{"formula": "orthorhombic MgThN2", "sg": "Pmmn", "xc": "rVV10+SOC", "electron effective mass [m_0]": 0.30}